Calculated properties

With transition-state theory on r2SCAN+rVV10, we obtain for the reaction Ru(PhEt)(Et-chd) → C16H21Ru* + H* (by C-H scission; Ru(PhEt)(Et-chd) = (1-ethyl-1,4-cyclohexadiene)(ethylbenzene)ruthenium) on clean Cu(111) (1.48 nm² cell, gas at 10 Pa) (remark: this method missed its lab check on sticking probabilities; a lower path may exist; with estimated vibrations) a log10 of the forward prefactor in s⁻¹ at 250 °C, with the adsorbed state as the initial state of 12.7 and a log10 of the first-order rate constant for reaction of the adsorbed species, in s⁻¹, at 250 °C of 1.6. Calculations on the reaction MoO2Br2 → MoO2Br* + Br* at a full inhibitor layer of bis(dimethylamino)dimethylsilane (bound by SiMe2(NMe2)2 → SiC4H12N* + C2H6N*; 1.3 per nm²) on clean W(110) (1.48 nm² cell, gas at 10 Pa) with transition-state theory on r2SCAN+rVV10 (remark: not checked against measurements; a lower path may exist; from a constrained structure, not a true saddle; the inhibitors move aside, over an unknown barrier; the top may be a constrained point on the way into the layer; with estimated vibrations) yield a log10 of the forward prefactor in s⁻¹ at 400 °C, with the adsorbed state as the initial state of 14.3 and a log10 of the first-order rate constant for reaction of the adsorbed species, in s⁻¹, at 400 °C of 7.4.